Simulation summary

1. the gas-phase dissociative ionization e⁻ + Ru(cod)(CO) → Ru(cod) + CO⁺ + 2 e⁻, cod: 1,5-cyclooctadiene: ωB97M-V//ωB97X-D3(BJ) (remark: not checked against measurements) minimum energy thermochemically required for the reaction at 0 K 15.71 eV